{"formula": "AgYLaCa", "sg": "P4mm", "xc": "r2SCAN meta-GGA", "formation enthalpy [eV per atom]": -0.12}
{"formula": "TiSi2S6", "sg": "P-31m", "xc": "r2SCAN meta-GGA", "ρ [g/cm3]": 3.159, "mean distance to the closest neighbouring atom [Å]": 2.309, "a-axis length [Å]": 5.814, "lattice parameter c [Å]": 5.323, "S-site bond length averaged over the 3 nearest neighbours [Å]": 2.343}
{"formula": "Al4Pt3Co", "sg": "R3", "case": "at 4.5 GPa", "xc": "HSE06 hybrid DFT", "calculated band gap Eg [eV]": 0.00}
{"formula": "Y2CuGe", "sg": "Amm2", "xc": "r2SCAN meta-GGA", "ρ [g/cm3]": 5.773, "mean distance to the closest neighbouring atom [Å]": 2.792, "a-axis length [Å]": 4.131, "length of lattice vector b [Å]": 4.072, "lattice parameter c [Å]": 10.74, "Cu-site bond length averaged over the 9 nearest neighbours [Å]": 2.926}